First-principles data

hydroxylated w-ZnO(0001) with a bridging OH coverage of 5.6 nm⁻², surface Zn atom (bonded to 3 O, and to Zn of the adsorbate; 1.4 Å below the adsorbate-free surface's top heavy atom) beside intact adsorbed ZnEt2, adsorbate coverage of 0.92 per nm² / r²SCAN on r²SCAN+rVV10 geometries (remark: the slab has an unscreened polarization field; at best metastable, as a reacted form is lower; a bond of the surface opens) / Bader charge of Zn (ground state) 1.21 e / Bader charge of Zn (with the core hole, counting its charge) 1.76 e